Computed values

Q: What does HSE06 hybrid DFT give for a native carbon interstitial in 4H-SiC in P6$_{3}$mc (4H polytype, charge -1, spin 1/2, about Cs symmetry, nucleus: C with 4 Si at 1.86 to 1.89 Å, 2.79 Å from the atom with the most spin, mean of 2 alike)?
A: The principal ¹³C hyperfine value (smallest in size) is 13.9 MHz, the principal ¹³C hyperfine value (middle in size) is 14.0 MHz, the principal ¹³C hyperfine value (largest in size) is 21.4 MHz and the core-polarization part of the isotropic ¹³C hyperfine coupling is -1.98 MHz.

Task: estimate the HSE06 hybrid DFT result for a defect pair of a substitutional carbon impurity at the oxygen site and an oxygen vacancy in monoclinic ZrO$_{2}$ (charge -1, spin 1/2, on the O site with 4 Zr at a mean 2.21 Å and the O site with 3 Zr at a mean 2.09 Å, about C1 symmetry, nucleus: C with 4 Zr at 2.10 to 2.19 Å, part of the defect, 4.38 Å from the atom with the most spin).
Answer: principal ¹³C hyperfine value (smallest in size) -3.54 MHz, principal ¹³C hyperfine value (middle in size) -4.35 MHz, principal ¹³C hyperfine value (largest in size) 6.04 MHz and core-polarization part of the isotropic ¹³C hyperfine coupling -1.87 MHz

Q: What does HSE06 hybrid DFT give for a defect pair of a substitutional carbon impurity at the oxygen site and a substitutional carbon impurity at the oxygen site in monoclinic HfO$_{2}$ in P2$_{1}$/c (charge -1, spin 1/2, on the O site with 4 Hf at a mean 2.20 Å and the O site with 3 Hf at a mean 2.08 Å, about C1 symmetry, nucleus: C with 1 C at 1.47 Å and 3 Hf at 2.14 to 2.23 Å, part of the defect and with the most spin)?
A: The principal ¹³C hyperfine value (smallest in size) is -7.58 MHz, the principal ¹³C hyperfine value (middle in size) is -8.51 MHz, the principal ¹³C hyperfine value (largest in size) is 91.5 MHz and the core-polarization part of the isotropic ¹³C hyperfine coupling is -37.9 MHz.

Q: What does HSE06 hybrid DFT give for C on Al's site in alpha-Al2O3 in R-3c (charge +3, spin 1, about C1 symmetry, nucleus: C with 3 O at 1.29 to 1.30 Å, part of the defect, 2.84 Å from the atom with the most spin)?
A: The principal ¹³C hyperfine value (smallest in size) is -0.41 MHz, the principal ¹³C hyperfine value (middle in size) is -0.88 MHz, the principal ¹³C hyperfine value (largest in size) is 0.99 MHz and the core-polarization part of the isotropic ¹³C hyperfine coupling is -0.11 MHz.

Task: estimate the HSE06 hybrid DFT result for Cl on C's site in C in Fd-3m (charge +1, spin 1, about C2v symmetry, nucleus: C with 4 C at 1.48 to 1.56 Å, 1.48 Å from the atom with the most spin, mean of 2 alike).
Answer: principal ¹³C hyperfine value (smallest in size) -5.93 MHz, principal ¹³C hyperfine value (middle in size) -6.86 MHz, principal ¹³C hyperfine value (largest in size) -7.80 MHz and core-polarization part of the isotropic ¹³C hyperfine coupling 1.80 MHz

Q: What does HSE06 hybrid DFT give for a defect pair of carbon on a lattice site and cobalt at an interstitial site in c-Si (charge 0, spin 1/2, about C2v symmetry, nucleus: C with 4 Si at 1.97 to 1.99 Å, part of the defect, 3.12 Å from the atom with the most spin)?
A: The principal ¹³C hyperfine value (smallest in size) is -47.9 MHz, the principal ¹³C hyperfine value (middle in size) is -49.6 MHz, the principal ¹³C hyperfine value (largest in size) is -49.8 MHz and the core-polarization part of the isotropic ¹³C hyperfine coupling is 1.11 MHz.

Task: estimate the HSE06 hybrid DFT result for a substitutional carbon impurity at the boron site in h-BN in P6$_{3}$/mmc (at the measured lattice, charge 0, spin 1/2, about C3v symmetry, nucleus: C with 3 N at 1.41 Å, part of the defect and with the most spin).
Answer: principal ¹³C hyperfine value (smallest in size) 46.1 MHz, principal ¹³C hyperfine value (middle in size) 46.1 MHz, principal ¹³C hyperfine value (largest in size) 252 MHz and core-polarization part of the isotropic ¹³C hyperfine coupling -83.6 MHz

Task: estimate the HSE06 hybrid DFT result for a defect pair of a substitutional boron impurity at the silicon site and a substitutional carbon impurity at the oxygen site in quartz (SiO$_{2}$) in P3$_{2}$21 (charge 0, spin 1/2, about C1 symmetry, nucleus: C with 1 O at 1.38 Å, 1 B at 1.55 Å and 1 Si at 1.85 Å, part of the defect and with the most spin).
Answer: principal ¹³C hyperfine value (smallest in size) 3.75 MHz, principal ¹³C hyperfine value (middle in size) 6.38 MHz, principal ¹³C hyperfine value (largest in size) 223 MHz and core-polarization part of the isotropic ¹³C hyperfine coupling -84.2 MHz

Task: estimate the HSE06 hybrid DFT result for C on O's site next to a vacancy of O in HfZrO4 in Pc (polar orthorhombic phase, Hf and Zr in alternate (001) planes, charge +3, spin 1/2, on the O site with 1 Hf and 2 Zr at a mean 2.11 Å and the O site with 2 Hf and 1 Zr at a mean 2.11 Å, about C1 symmetry, nucleus: C with 1 O at 1.40 Å, 2 Hf at 2.19 to 2.42 Å and 1 Zr at 2.27 Å, part of the defect and with the most spin).
Answer: principal ¹³C hyperfine value (smallest in size) 1.66 MHz, principal ¹³C hyperfine value (middle in size) -7.90 MHz, principal ¹³C hyperfine value (largest in size) 187 MHz and core-polarization part of the isotropic ¹³C hyperfine coupling -73.7 MHz

Q: What does HSE06 hybrid DFT give for a defect pair of a substitutional carbon impurity at the nitrogen site and a substitutional phosphorus impurity at the silicon site in beta-Si$_{3}$N$_{4}$ (charge +1, spin 1/2, on the N site with 3 Si at a mean 1.73 Å, about Cs symmetry, nucleus: C with 1 P at 1.74 Å and 2 Si at 1.84 to 1.85 Å, part of the defect and with the most spin)?
A: The principal ¹³C hyperfine value (smallest in size) is 1.61 MHz, the principal ¹³C hyperfine value (middle in size) is 1.75 MHz, the principal ¹³C hyperfine value (largest in size) is 198 MHz and the core-polarization part of the isotropic ¹³C hyperfine coupling is -75.4 MHz.

Task: estimate the HSE06 hybrid DFT result for a substitutional carbon impurity at the oxygen site in beta-Ga$_{2}$O$_{3}$ in C2/m (charge +3, spin 1/2, on the O site with 3 Ga at a mean 1.91 Å, about C1 symmetry, nucleus: C with 2 O at 1.37 to 1.40 Å and 1 Ga at 2.01 Å, part of the defect and with the most spin) (remark: this charge is never the stable one).
Answer: principal ¹³C hyperfine value (smallest in size) 55.4 MHz, principal ¹³C hyperfine value (middle in size) 55.7 MHz, principal ¹³C hyperfine value (largest in size) 263 MHz and core-polarization part of the isotropic ¹³C hyperfine coupling -79.6 MHz